Calculations on a C atom (in C5H16NSi2; bonded to 3 H and Si; one of 5 alike) of reacted SiMe3(NHSiMe3) (split into C5H16NSi2 (on Ru) and CH3 (on Ru)) on pristine RuAl(110) (surface coverage 1.00 nm⁻²) with r2SCAN ΔSCF on r2SCAN+rVV10 geometries (remark: its lab check passed, but had no case like this; other products may be lower) yield a C 1s BE (vs. E<sub>F</sub>, one-point calibration to experiment) of 284.12 eV.

Calculations on wurtzite AlN with Si on 4.17% of the cation sites and C on 4.17% of the anion sites (stress-free, one quasi-random Al46Si2C2N46 cell) with DFT-PBEsol (remark: not checked against measurements) yield a unit-cell dimension a of 3.113 angstrom and a unit-cell dimension along the c axis of 4.984 angstrom.

With HSE06 on r2SCAN+rVV10 geometries, we obtain for the 180° domain wall on the (100) plane in tetragonal BaTiO<sub>3</sub> (out-of-plane-polarized, biaxial in-plane strain ε<sub>∥</sub> = -1%) (remark: not checked against measurements) a computed E<sub>g</sub> (of a single domain, on the supercell's k-mesh) of 3.39 eV, a computed E<sub>g</sub> (with the walls, on the supercell's k-mesh) of 3.37 eV, a ΔE<sub>v</sub> (relative to single domain) of 0.00 eV and a ΔE<sub>CBM</sub> (vs. single domain) of -0.01 eV.

With r2SCAN with HSE06 band edges, we obtain for In on Sr's site in Aurivillius-phase SrBi2Ta2O9 (Cmc21) (in the growth that favours it most, with chemical potentials relative to the elements of -1.26 eV for In and -5.01 eV for Sr) (remark: not checked against measurements) a ΔE<sub>f</sub>(q = +1) with the Fermi energy at the VBM of -1.42 eV, a ΔE<sub>f</sub>(q = -1) with the Fermi energy at the VBM of 5.08 eV and a formation energy ΔE<sub>f</sub> with the Fermi level at the center of the bandgap of 0.46 eV.

Calculations on the ligand-exchange equilibrium [Sb(OH)<sub>3</sub>] + C<sub>2</sub>H<sub>2</sub>O<sub>4</sub> ⇌ [Sb(C<sub>2</sub>O<sub>4</sub>)(OH)(H<sub>2</sub>O)] + H<sub>2</sub>O in water (ligand, in any protonation state: oxalate) with ωB97M-V/SMD//B3LYP-D4 with 12 explicit outer waters plus a DLPNO-CCSD(T) correction found without them (remark: not checked against measurements, and ωB97M-V/SMD's mean absolute error on binding constants is 1.8 log units) yield a log_10 K (25 °C) of 6.3.

With RPBE//r2SCAN+rVV10, we obtain for the ligand transfer F* + GeCl4 → Cl* + GeFCl3, which hands Cl to a top Al atom (originally bonded to 5 F) on fivefold-coordinated site on the α-AlF<sub>3</sub> (01-12) surface (1.92 nm² surface cell) (remark: r2SCAN+rVV10 missed its lab check on barriers; a lower path may exist; the ligand ends on another atom) an overall activation energy with desorption included, taken as the largest climb from any state to a later one of 0.93 eV.

With PBE0-D3(BJ), we obtain for gaseous WO2F2 a μ of 1.71 D, a HOMO energy, E<sub>HOMO</sub> of -9.81 eV, a computed ΔE<sub>HOMO</sub>-LUMO of 7.22 eV, a ZPE of 29.1 kJ/mol, a standard molar entropy S°_m(298 K) of 321 J/(mol K) and a harmonic IR peak position of the most intense band of 718 cm^-1.

Calculations on Σ3 (11 11 -1)/(115)[1-10] ATGB in fcc Cu with DFT-PBEsol (remark: not checked against measurements; may depend on the cell's size) yield a W<sub>sep</sub> of 3.43 J/m^2.

Calculations on SiClF adsorbed on the Si-terminated Mo<sub>3</sub>Si(110) surface with rev-vdW-DF2 yield a shortest bond from adsorbate Si to surface Si of 2.37 angstrom, a shortest adsorbate-to-substrate Si–Mo bond distance of 2.44 angstrom, a shortest adsorbate-to-substrate Cl–Mo bond distance of 2.70 angstrom, a d(F–Si) in the adsorbate of 1.61 angstrom and a d(Si–Cl) in the adsorbate of 2.19 angstrom.

Calculations on the surface reaction CCCC(ad) → 2 C2(ad) on the Si-terminated (011) face of PtSi (lattice constants b < a < c) with harmonic transition-state theory on optB88-vdW//rev-vdW-DF2 (remark: the same calculation in rev-vdW-DF2 missed its lab check on barriers) yield a log10 of the forward rate coefficient in s⁻¹ at 200 °C of -20.5, a log10 of the forward rate coefficient in s⁻¹ at 300 °C of -14.7, a log10 of the forward rate coefficient in s⁻¹ at 400 °C of -10.7 and a log10 of the backward rate constant in site⁻¹ s⁻¹ at 300 °C and unit coverages of 4.3.

With DFT-r2SCAN, we obtain for the coherent (111) twin boundary in cubic Ir<sub>3</sub>Ta (Pm-3m, No. 221) (remark: not checked against measurements) a fault energy per unit area of 0.3 mJ/m².

With optB88-vdW//PBE0-D3(BJ), we obtain for the gas-phase reaction OCHNCO → NHCO + CO (remark: the same calculation in ωB97M-V missed its lab check on main-group barriers) a one-step enthalpy of activation, 298 K of 208.5 kJ/mol.

With ωB97M-V//ωB97X-D3(BJ), we obtain for gaseous OsS⁺ (cation of: osmium monosulfide) (remark: a ground state's spin is unsure) a ground-state multiplicity of 6.

With r2SCAN+rVV10//rev-vdW-DF2, we obtain for Ni(NO) adsorbed on NiAl(110) exposing both Al and Ni atoms (remark: the same calculation in rev-vdW-DF2 missed its lab check) an E<sub>form</sub> using solid Ni and NH<sub>3</sub>, H<sub>2</sub>O and H<sub>2</sub> gases as references of 3.32 eV.

Calculations on a peroxide defect formed by hole self-trapping (charge state +2) in a-InGaZnO<sub>4</sub> (cooling rate 3 K/ps) (on atoms within a few Å of an O site at the top of the valence band, originally bonded to Ga at 1.86 Å, Zn at 2.01 Å, Ga at 2.08 Å, Zn at 2.16 Å) with HSE06 (relaxed in HSE06) (remark: a learned potential made the glass; not checked against measurements, and a related check on crystals missed; one site in one model; includes a lasting rearrangement of the glass) yield a U_eff of -0.31 eV.

With DFT-r2SCAN, we obtain for wurtzite AlN doped with Si (6.25% of cation sites), charge-compensated by cation vacancies (2.08% of cation sites) ((0001) film, 0% biaxial strain, one Al<sub>44</sub>Si<sub>3</sub>N<sub>48</sub> SQS, single-domain) (remark: not checked against measurements) a stress-form piezoelectric constant (e33) of 1.46 C/m2, a stress-form piezoelectric constant (e31) of -0.56 C/m2, a stress-form piezoelectric constant (e15) of -0.31 C/m2 and an e<sub>31</sub>,f of -0.96 C/m2.

With HSE06 (partly with r2SCAN force constants) + T-matrix and Boltzmann transport, we obtain for a substitutional Al impurity in diamond-cubic germanium (Fd-3m, No. 227) (charge state -1, free-carrier scattering neglected, defect concentration 1 × 10²⁰ cm⁻³, T = 300 K, RTA) (remark: the same calculation in r2SCAN missed its lab check on dopants that give free carriers) a phonon frequency at 50% cumulative lattice thermal conductivity of 1.3 THz and a mean free path below which phonons carry 50% of the heat of 530 nm.

With r2SCAN+rVV10, we obtain for a freestanding nanosheet of polar Pmn2_1-phase HfO<sub>2</sub> with (100) faces and 8 cation layers (indices defined for lattice constants 3.4, 5.1, 3.8 Å, nothing adsorbed) (remark: not checked against measurements) an effective CN in cation plane 1, numbered from the surface inward and averaged over both faces of 4.9, an effective CN in cation plane 2, numbered from the surface inward and averaged over both faces of 6.4, an effective CN in cation plane 3, numbered from the surface inward and averaged over both faces of 6.6 and an effective CN in cation plane 4, numbered from the surface inward and averaged over both faces of 6.7.

Calculations on an O atom (bonded to 2 In, 1 Ga and 1 Zn; to 2 In and 1 Zn without the defect; 3.60 Å from the defect) at interstitial H (charge -1; as a hydroxyl; nearest metals In at 2.3 Å, In at 2.5 Å, Zn at 2.5 Å, In at 2.6 Å and In at 2.8 Å) in In-Ga-Zn oxide (amorphous, 4:2:3 metal atomic ratio) with DFT-r2SCAN (remark: such values missed their lab check; a learned potential made the glass; metals trap two of the electrons, and in HSE06 such forms are almost never as stable as charge +1) yield a ¹⁷O NMR quadrupolar coupling parameter C_Q of 2.00 MHz and a quadrupolar asymmetry of 0.65.

Calculations on a single iridium atom on the (211) face of tungsten with r2SCAN+rVV10 (remark: this method missed its lab check on metal adatoms; the program warned about an electronic state; the slab's magnetism may be an artefact) yield an adsorption energy relative to the free atom (negative = bound) of -7.896 eV.

With r2SCAN + SOC + Boltzmann transport with a constant mean free path, we obtain for CaAuIn (Pnma) (r2SCAN structure, axes b < a < c) (remark: the same calculation in r2SCAN missed its lab check) an ordinary R<sub>H</sub> at 295 K (H ∥ a, low-field limit, negative if electron-like) of 0.064 ×10⁻¹⁰ m³/C, a low-field Hall coefficient R<sub>0</sub> for H ∥ b at T = 295 K of -7.69 ×10⁻¹⁰ m³/C, an ordinary Hall coefficient R<sub>0</sub> in the low-field limit (T = 295 K, H ∥ c, negative for electrons) of -4.91 ×10⁻¹⁰ m³/C and an ordinary ⟨R<sub>H</sub>⟩ (295 K, B → 0, orientation average) of -4.18 ×10⁻¹⁰ m³/C.

Calculations on a Si-for-F substitution in rutile magnesium difluoride (P4<sub>2</sub>/mnm, No. 136) with DFT-HSE06 (remark: the host's gap may be too narrow) yield a transition level ε(3+/2+) measured from the VBM of 5.40 eV, a transition level ε(3+/2+) measured down from the CBM of 4.07 eV, a transition level ε(2+/+) measured from the VBM of 5.78 eV, a transition level ε(2+/+) measured down from the CBM of 3.69 eV, a transition level ε(+/0) measured from the VBM of 7.21 eV and a transition level ε(+/0) measured down from the CBM of 2.25 eV.

Calculations on dissociation of adsorbed N(CH<sub>3</sub>)<sub>2</sub> into CH<sub>3</sub>NCH<sub>2</sub>* and H* on Si-terminated CoSi<sub>2</sub>(111) with rev-vdW-DF2 yield a length of the breaking C-H bond in the transition state of 1.73 angstrom, a magnitude of the imaginary vibrational wavenumber at the saddle point, slab kept rigid of 601 cm^-1, a total net Bader charge of the adsorbed species in the TS geometry of -0.75 e and a ZPE difference between transition state and initial state of -0.19 eV.

Calculations on interstitial H at the asymmetric 70° grain boundary (10 -6 -4 1)/(8 -6 -2 -9) in hcp Ru (site ranked 102 of 112 from the most stable by a learned potential, 0.99 solute atoms per nm²) with PBEsol + Landauer transport (remark: the same calculation in r2SCAN missed its lab check on pure metals' clean boundaries) yield an additional specific resistance due to the solute of 0.058 fΩ m², a specific resistance (resistance × area) of 0.821 fΩ m², an average electron reflection coefficient, incident from the (10 -6 -4 1) grain of 53.5 %, an average electron reflection coefficient, incident from the (8 -6 -2 -9) grain of 59.1 % and an area-normalized Landauer conductance of 0.6862 ×10¹⁵ S/m².